Simulation summary

CsMnRhCl6 (P312)
functional: r2SCAN+U+rVV10
formation energy per atom: -1.4 eV/atom

orthorhombic Na2ScBr5 (Cmcm, #63)
functional: r2SCAN+rVV10
formation energy per atom: -1.8 eV/atom